Computed values

With r2SCAN ΔSCF on r2SCAN+rVV10 geometries, we obtain for a Cl atom (bonded to 3 Ag of the surface) of the adsorbed product of the step MoCl5 → MoCl4* + Cl* on uncovered (111) face of silver (0.87 nm⁻² coverage) (remark: its lab check passed, but had no case like this; may be in another magnetic state; the product may have lower forms) a Cl 2p3/2 binding energy (referenced to the Fermi level, calibrated to one measured line) of 196.06 eV.

Calculations on a V<sub>Al</sub>-Mg<sub>Al</sub> pair in 2H-aluminium nitride (N↑ − N↓ equivalent to 3 μB at q = -1 and 2 μB at q = -2) with DD-r2SCAN (remark: the spin is unsure; the pair isn't bound at some charges; such values missed their lab check) yield a PL FWHM (0 K, electron capture, initial charge -1) of 0.51 eV and an emission linewidth at 0 K for hole capture by the -2 charge state of 0.47 eV.

Calculations on interstitial F at the Σ11 (113)[1-10] symmetric tilt grain boundary in fluorite CoSi2 (one solute atom per 0.94 nm²) with RPBE (remark: not checked against measurements; it's nearly two separate defects in one place) yield a segregation energy from its most stable form, which pushes one Co off its site into an interstice, in bulk CoSi2 (negative if bound) (most stable site) of -1.55 eV.

With LDA on r2SCAN+rVV10 geometries, we obtain for a polar o-phase (Pca21) Hf<sub>0.5</sub>Zr<sub>0.5</sub>O<sub>2</sub> (011) film with 8 layers of metal ions and vacuum on both sides (polar axis c, Hf and Zr in alternate planes, with 1 × (O replaced by N on the positive face and H⁺ added on the negative face) per 37 Å² cell) (remark: not checked against measurements; the bare film is only metastable) a ΔE per added surface charge pair vs. the bare slab (NH<sub>3</sub> consumed, H<sub>2</sub>O released, ΔE < 0 is favorable) of 0.340 eV.

With r2SCAN+rVV10//rev-vdW-DF2, we obtain for the surface reaction Ni(PF<sub>3</sub>)<sub>4</sub>(a) → Ni(PF<sub>3</sub>)<sub>3</sub>(a) + PF<sub>3</sub>(a) on NiSi(010) terminated by both Ni and Si atoms (cell with b < a < c) (remark: the same calculation in rev-vdW-DF2 missed its lab check; the surface itself rearranges; only an estimate, as no saddle converged) an activation energy from the adsorbed reactant of 1.30 eV and an apparent activation energy relative to the gas-phase reactant of 0.74 eV.

Calculations on one impact of a neutral 25 eV Ar atom on mixed Cl/F-terminated Si(100)-(2×1) made by exchanging 3.4 Cl per nm² for F on dimers fully capped with one Cl per dimer atom (impinging normally, impact parameters 1.55 Å (F, 1.5 Å above the top) and 1.89 Å (Si, at the top), slab 0 K) with r2SCAN molecular dynamics (remark: one trajectory, not a mean) yield a total kinetic energy of the atoms remaining at the end of the 551 fs trajectory of 7.59 eV, a net potential energy gained by the end of the 551 fs simulation of 6.90 eV and an E<sub>diss</sub> (damping into the surrounding solid, end of the 551 fs run) of 9.40 eV.

Calculations on a single Cu adatom on one layer of pseudomorphic Ru on Pt(111) with RPBE (remark: not checked against measurements; the added element's arrangement is assumed) yield a hopping diffusion barrier E<sub>hop</sub> along the lowest-barrier direction of 0.156 eV.

Calculations on Ba on Zn's site in zinc-blende ZnSe [F-43m] (in the growth that favours it most, with chemical potentials relative to the elements of -3.07 eV for Ba and 0 eV for Zn) with r2SCAN with HSE06 band edges (remark: not converged with the cell's size; not checked against measurements) yield a ΔE<sub>f</sub>(q = +2) with the Fermi energy at the VBM of 2.04 eV, a ΔE<sub>f</sub>(q = 0) with the Fermi energy at the VBM of 2.38 eV and an E<sub>form</sub> (E<sub>F</sub> at midgap) of 2.38 eV.

With r2SCAN+rVV10, we obtain for defective SrZrO<sub>3</sub> in the perovskite structure with 1 O vacancy and 2 Zr-site Ga per 8 f.u. (lowest-energy arrangement found, fully relaxed cell, Amm2) (remark: not checked against measurements) a maximum displacement of oxygen atoms from their ideal sites of 0.58 Å.

With HSE06 ΔSCF on r2SCAN geometries, we obtain for P on Si's site in ZrSiO4 [I41/amd] (charge -1, atom: Si with 4 O at 1.67 to 1.71 Å and 1 P at 2.32 Å, 2.3 Å from the defect) (remark: such values missed their lab check; the frozen core may make Si's shifts 10 to 20% too large) a ΔE<sub>B</sub>(Si 2p) relative to the perfect crystal of -0.52 eV.

Calculations on the elementary step cyclo[CH(O)CHCH<sub>2</sub>CH<sub>2</sub>CHCH]* + O* -> cyclo[CH(O)CHCHCH<sub>2</sub>CHCH]* + OH* on the Rh(100) surface with RPBE//rev-vdW-DF2 yield a barrier height from the separately adsorbed reactants of 1.29 eV.

With hybrid DFT (HSE06), we obtain for an N vacancy with added F near the interface of Si3N4 on the polar faces of Al0.25Ga0.75N (1.2 Å into the amorphous Si3N4 from interface 1, the metal face, (0001), of Al0.25Ga0.75N against Si3N4) (remark: one site in one model; shallow levels aren't counted) an equilibrium trap charge state with the Fermi level at E<sub>v</sub> of Al<sub>0.25</sub>Ga<sub>0.75</sub>N of 2 e and an equilibrium charge state with E<sub>F</sub> at the conduction band edge of Al<sub>0.25</sub>Ga<sub>0.75</sub>N of 0.00 e.

With ωB97M(2) with measured sublimation enthalpies, we obtain for the reaction IrF6(g) + Zn(C2H5)2(g) → Ir(s) + Zn(g) + 2 C2H2(g) + 6 HF(g) (remark: the same calculation in ωB97M-V missed its lab check) an enthalpy of reaction at 298 K of -1.17 eV.

Calculations on a C atom (in C2H5Al; bonded to 2 H, C and Al) of reacted AlEt3 (split into C2H5Al (on Pd) and 2 × C2H5 (on Pd)) on uncovered (111) face of palladium (0.95 nm⁻² coverage) with PBEsol ΔSCF on r2SCAN+rVV10 geometries (remark: its lab check passed, but had no case like this; other products may be lower) yield a C 1s binding energy (referenced to the Fermi level, calibrated to one measured line) of 283.52 eV.

Calculations on SiHMe3 adsorbed on bare Ni(111) (coverage 1.20 per nm², intact) with r2SCAN+rVV10 (remark: at best metastable, as a reacted form is lower in r2SCAN+rVV10) yield a total Bader charge summed over the adsorbate atoms, net of nuclear charge of -0.04 e, a work function change upon adsorption of -0.25 eV and an absolute net spin population of the adsorbate from Hirshfeld analysis of 0.00 Bohr magnetons.

Calculations on a Ti<sub>Hf</sub>-B<sub>Si</sub> pair in hafnon (hafnium orthosilicate) (charge 0, spin 1/2, about Cs symmetry, nucleus: B with 3 O at 1.40 Å, part of the defect, 2.27 Å from the atom with the most spin) with r2SCAN on HSE06 geometries (remark: a lower, rearranged state exists; in a test radical the isotropic part was over 25% off the all-electron value) yield an a<sub>iso</sub>(¹¹B) of -0.34 MHz and a b(¹¹B) (A∥ = a + 2b) of 1.51 MHz.

With RPBE//rev-vdW-DF2, we obtain for the reaction Zr(CH3)2(Cp)* → Zr(CH3)2* + (Cp)* on Al-terminated D023-ZrAl3(110) (remark: this method puts whole depositions too far uphill) a ΔE<sub>r</sub> (each adsorbed species calculated separately) of 0.52 eV.

With HISS, we obtain for N<sub>O</sub> in ferroelectric orthorhombic hafnium dioxide (O site type: 4 × Hf at mean 2.18 Å, spin polarization 0 μB at q = +7 and 1 μB at q = +6) (remark: it has rearranged away from the named sites; one charge is never the lowest (negative U); an unsure charge correction; a lower structure may be missing) a total mass-weighted distortion ΔQ (+7/+6) of 7.62 amu^½ Å and a largest atomic displacement between the +7 and +6 charge states of 0.82 Å.

With r2SCAN+rVV10, we obtain for Pca2₁ HfO<sub>2</sub> with Ba on 3.12% and Mo on 3.12% of the cation sites (relaxed lattice parameters and positions (zero stress), one Hf<sub>30</sub>BaMoO<sub>64</sub> SQS, no configurational averaging) (remark: not checked against measurements) a direction-averaged optical permittivity of 4.87.

With rev-vdW-DF2, we obtain for H migration (outward) at ZrSi<sub>2</sub>(021) (Si termination) (axes c < a < b, 1.6 H atoms/nm², from its most stable site 2.58 to 5.16 Å deep to that up to 2.58 Å deep) (remark: not checked against measurements) an overall energy barrier without zero-point correction of 0.23 eV, a zero-point energy (ZPE) contribution to the activation barrier of -0.04 eV and an attempt frequency at 300 °C of 9.7e+12 s⁻¹.

Calculations on the homogeneous gas-phase protolytic reaction between SiF<sub>4</sub> and CH<sub>3</sub>C(O)OH producing SiF<sub>3</sub>OC(CH<sub>3</sub>)(O) and HF with transition-state theory with Eckart tunneling on PBE0-D3(BJ)//ωB97X-D3(BJ) (remark: the same calculation in ωB97M-V missed its lab check on rates; part of the path wasn't followed, so the barrier may be higher) yield a log10 of the high-pressure-limit rate constant (cm³ molecule⁻¹ s⁻¹) at 100 °C of -19.2, a log10 of the high-pressure-limit rate constant (cm³ molecule⁻¹ s⁻¹) at 200 °C of -18.2, a log10 of the high-pressure-limit rate constant (cm³ molecule⁻¹ s⁻¹) at 300 °C of -17.5 and a log10 of the high-pressure-limit rate constant (cm³ molecule⁻¹ s⁻¹) at 400 °C of -16.9.

With DFT (r2SCAN), we obtain for an added Y atom in a-Ti<sub>42</sub>Si<sub>8</sub>N<sub>50</sub> (largest-void insertion with ionic relaxation, mean of the per-site values) (remark: this method missed its lab check; a learned potential made the glass; a lower path may be missing; the glass settled further at some sites; single hops understate the barrier to diffusion) a migration barrier of the lowest-energy single hop, relative to its starting site of 2.20 eV and a saddle-point solution energy of the lowest-barrier hop vs. bulk Y of 0.60 eV.

Calculations on aqueous-phase Ge-O bond scission by H<sub>3</sub>PO<sub>4</sub> in the SiGe oxide model cluster Ge(OH)<sub>3</sub>-OSiH<sub>3</sub> (associative attack at 1 molar etchant, with 2 more water molecules included explicitly) with ωB97M-V/C-PCM//B3LYP-D4 (remark: this method missed its lab check; the change with temperature is unreliable) yield a log10(k<sub>Eyring</sub>/s⁻¹) per bond at 80 °C with 1 mol/L etchant of 5.7 and a log10(k<sub>Eyring</sub>/s⁻¹) per bond at 160 °C with 1 mol/L etchant of 5.2.

Calculations on a silicon vacancy (V_Si) in the vicinity of the Si(001)-Si<sub>4</sub>O<sub>5</sub>N<sub>2</sub> interface (Si side of interface 1, 3.4 Å in, site bound to 4 Si) with hybrid DFT (HSE06) (remark: one site in one model) yield a total spin magnetisation in charge state -2 of 0.00 Bohr magnetons and a shortest Si-Si distance across the vacancy in charge state -2 of 2.63 Å.